{"formula": "Hg2O7Ta2 pyrochlore", "case": "gap: HSE06, wavelength: 589, thickness: 500", "xc": "an independent-particle absorption spectrum (r²SCAN, shifted to HSE06's gap)", "calculated optical absorption edge minus bandgap [eV]": 0.62, "refractive index n (λ = 589 nm)": 2.44, "optical birefringence at 589 nm": 0.000}
{"formula": "AgAl4 (0001) surface", "sg": "R-3m", "case": "another cut of the same face", "xc": "r2SCAN", "work function φ [eV]": 4.14}
{"formula": "Au2Bi3La5Sb2 (01-111) surface", "sg": "R3m", "xc": "r2SCAN", "remark": "on the LaAu side of (0 1 −1 11), next to Au, La and Sb", "H2 dissociation barrier relative to the adsorbed molecule at the r2SCAN level [eV]": 0.66, "dissociative adsorption barrier of gas-phase H2 (r2SCAN) [eV]": 0.53, "energy of dissociatively adsorbed H2 with adjacent fragments, using the r²SCAN functional [eV]": 0.37, "energy of the H2 dissociation transition state with the r2SCAN functional [eV]": 0.53}
{"formula": "N9Sc8Th", "sg": "I4/mmm", "xc": "PBEsol", "formation enthalpy [eV atom⁻¹]": -1.96}